Task: estimate the B3LYP-D4/C-PCM with 12 explicit outer waters result for [Ta(C$_4$H$_3$O$_5$)(OH)$_3$]− in water (octahedral, singlet, ligand bound by 1 alcohol O and 2 carboxyl O; ligand, in any protonation state: L-malate).
Answer: average tantalum–alcohol O bond length 2.003 Å, average Ta–O(carboxyl) bond length 2.190 Å, average tantalum–hydroxide bond distance 1.913 Å, number of solute–outer water hydrogen bonds with the solute as donor 3 and number of H-bonds accepted from outer-shell waters 7